Q: What does PBEsol give for Cu2SiS3 (space group Imm2)?
A: The formation energy per atom is -0.49 eV atom⁻¹.

Task: estimate the MACE-MPA-0 (machine-learned potential) result for tetragonal Cs2SrMnI2Br4 (space group No. 139).
Answer: formation energy per atom -1.67 eV atom⁻¹

Q: What does LDA give for monoclinic ordered In0.25Al0.75As0.25P0.25Sb0.5 (space group No. 8)?
A: The formation energy per atom is -0.26 eV atom⁻¹.

Q: What does r²SCAN-L give for Rh2ZnB2 (space group I4/mmm)?
A: The formation energy per atom is -0.29 eV atom⁻¹.

Task: estimate the HSE06 result for tetragonal intermetallic BaCa2Zn (space group No. 123).
Answer: formation energy per atom -0.06 eV atom⁻¹

Q: What does LDA give for GaIn3As3Sb (space group Cm) (remark: doubtful: it includes the strain energy of another functional's geometry)?
A: The formation energy per atom is -0.19 eV atom⁻¹.

Q: What does MS2 give for tetragonal ordered Cs0.5Rb0.5HI2 (space group No. 97) (remark: doubtful: it includes the strain energy of another functional's geometry)?
A: The formation energy per atom is -0.89 eV atom⁻¹.

Q: What does r²SCAN+D3(BJ)-ATM give for tetragonal YScCu2O2Te2 (space group No. 99)?
A: The formation energy per atom is -1.95 eV atom⁻¹.

Q: What does mBEEF give for IrAgCu2 (space group Pmm2)?
A: The formation energy per atom is 0.29 eV atom⁻¹.

Task: estimate the r²SCAN+rVV10 result for BaZrV2O8 (space group P-3m1).
Answer: formation energy per atom -3.11 eV atom⁻¹

Task: estimate the LDA result for hexagonal intermetallic CaNi3Al2 (space group No. 191).
Answer: formation energy per atom -0.50 eV atom⁻¹

Q: What does PET-MAD-S 1.6 (machine-learned potential) give for InGa2BAs4 (space group R3m)?
A: The formation energy per atom is -0.15 eV atom⁻¹.